DFT results

At the r²SCAN level, palladium antimonide (Pd₅Sb) (No. 12) shows a density of states at the Fermi level with spin-orbit coupling of 0.50 per eV per atom. According to r²SCAN, HfCoZn intermetallic (No. 63) has a density of states at the Fermi level with spin-orbit coupling of 0.46 per eV per atom and a cohesive energy with SOC of 4.35 eV per atom. According to r²SCAN, Ag₄Au₅ intermetallic (No. 139) has a density of states at the Fermi level with spin-orbit coupling of 0.27 per eV per atom. According to r²SCAN, mercury indium tin sulfide (HgIn₄SnS₈) (No. 160) has a density of states at the Fermi level with spin-orbit coupling of 0.24 per eV per atom. At the r²SCAN level, CaScPt₂ intermetallic (No. 123) shows a density of states at the Fermi level with spin-orbit coupling of 0.46 per eV per atom and a cohesive energy with SOC of 5.21 eV per atom. According to r²SCAN, Ti₁₀BBi₆ (No. 162) has a density of states at the Fermi level with spin-orbit coupling of 0.64 per eV per atom. According to r²SCAN, Ni₄IrZn₅ intermetallic (No. 123) has a density of states at the Fermi level with spin-orbit coupling of 0.41 per eV per atom and a cohesive energy with SOC of 3.44 eV per atom. At the r²SCAN level, Ca₄PdSn₈ intermetallic (No. 25) shows a density of states at the Fermi level with spin-orbit coupling of 0.50 per eV per atom.